## hafnium oxide in No. 29, Ti incorporated on the Hf sublattice neighboring H at an interstitial site, charge 0, C1 symmetry, local vibrational mode: the highest of 3, mainly a stretch of O-H
r2SCAN results
deuterium isotopic shift Δν in the harmonic approximation (D substituted for the defect H): -988.6 1/cm
ν(H)/ν(D) (harmonic, H → D at the defect): 1.375
change in harmonic vibrational frequency on ¹⁸O labelling of one ¹⁶O lying 0.97 Å from the H of the defect: -11.3 1/cm